Computed values

compound & space group & case & method & result \\
\hline
cubic yttrium sesquioxide & - & F-H pair (F_O–H_i), q = 0, point group C1 & r²SCAN & minimum H-Y bond distance at the defect in the 80-site cell with one k-point 2.181 Å; mean bond length d_F–Y from the defect F to its 2 nearest Y atoms (80-atom host supercell, 1×1×1 k-mesh) 2.369 Å; total magnetic moment (spin contribution) 0 μ_B \\
calcium difluoride (CaF2) & #225 & Y-H pair (Y_Ca–H_i), charge state 0, C_4v symmetry & r²SCAN & H-Y bond distance at the defect site 2.212 Å; total magnetic moment (spin contribution) 0 μ_B \\